Simulation summary

Q: What does r²SCAN give for the (001) face of Sr₂Ga₃ (#63) (4.3 Å thick)?
A: The work function is 2.62 eV.

Task: estimate the BLYP result for the (100) face of Zr₂WGe₂ (#127) (6.8 Å thick).
Answer: work function 3.62 eV